[RPBE on r²SCAN geometries] Zr in P63/mmc, interstitial Cr: Cr site moment, m(Cr) = 0 μ_B
[PBEsol on r²SCAN geometries] V2AlC in P63/mmc, interstitial Cr: Cr site moment, m(Cr) = 0 μ_B
[RPBE on r²SCAN geometries] TiB2 in P6/mmm, vacancy-mediated Cr diffusion, on the Ti sublattice, in a pair with one Ti vacancy: local magnetic moment on Cr in the transition state = 0 μ_B